Relaxed structures from a DFT study of the reaction CH3* + H* → CH4(g) (recombinative desorption) at two top atoms that face each other across a trough (In-CH3 and As-H) on otherwise clean InAs(110)

They can include metastable forms and reference structures, such as a clean host or a free molecule. Learned potentials proposed many of the starting structures, and made any amorphous part.

A slab (As30CH16In30), relaxed in r2SCAN+rVV10 with the first 24 atoms held:
77
Lattice="12.9031 0 0 0 12.1652 0 0 0 25" pbc="T T F"
H 0 1.01 6
H 4.301 1.01 6
H 8.602 1.01 6
H 0 7.093 6
H 4.301 7.093 6
H 8.602 7.093 6
H 2.151 3.679 6.18
H 6.452 3.679 6.18
H 10.753 3.679 6.18
H 2.151 9.761 6.18
H 6.452 9.761 6.18
H 10.753 9.761 6.18
In 0 0 7.429
In 4.301 0 7.429
In 8.602 0 7.429
As 2.151 4.562 7.429
As 6.452 4.562 7.429
As 10.753 4.562 7.429
In 0 6.083 7.429
In 4.301 6.083 7.429
In 8.602 6.083 7.429
As 2.151 10.645 7.429
As 6.452 10.645 7.429
As 10.753 10.645 7.429
In 2.149 2.958 9.546
In 6.463 2.958 9.541
In 10.746 2.959 9.541
In 2.159 9.012 9.509
In 6.439 9.023 9.531
In 10.755 9.025 9.533
As 4.306 1.439 9.597
As 8.604 1.422 9.607
As 12.899 1.434 9.599
As 0.002 7.501 9.617
As 4.301 7.488 9.621
As 8.6 7.514 9.606
As 2.154 4.434 11.739
As 6.467 4.449 11.717
As 10.743 4.453 11.721
In 0.003 5.968 11.746
In 8.601 5.997 11.738
As 2.152 10.523 11.678
As 6.457 10.498 11.733
As 10.744 10.501 11.735
In 4.318 12.037 11.684
In 8.597 12.047 11.722
In 12.888 12.034 11.689
In 4.309 5.967 11.766
As 0.013 1.49 13.78
As 4.322 1.488 13.787
As 8.571 1.454 13.844
In 2.213 8.913 13.778
In 10.73 2.979 13.941
As 0.005 7.48 13.927
As 8.589 7.498 13.921
In 6.399 8.991 13.94
In 10.752 9.006 13.948
In 2.184 3.04 14.018
In 6.44 3.067 13.99
As 4.318 7.391 13.959
In 8.61 11.658 15.534
In 4.583 11.783 15.522
In 12.652 11.777 15.503
In 0.036 5.465 15.626
In 8.56 5.495 15.626
As 2.166 10.701 15.802
In 4.279 5.855 16.182
As 2.172 4.203 16.333
As 6.412 4.24 16.317
As 10.742 4.221 16.276
As 6.513 10.3 16.3
As 10.715 10.308 16.305
H 2.173 9.774 16.992
H 4.711 8.166 17.638
C 4.135 7.264 17.845
H 3.085 7.526 17.986
H 4.509 6.802 18.758
